Calculated properties

FrRuCl2F4 (P-1) / HSE12 (remark: not the ground state; doubtful: the cell and its end members may not have kept one structure) / E_mix (ref. FrRuF6 and FrRuCl6, both R-3): 10.36 meV/atom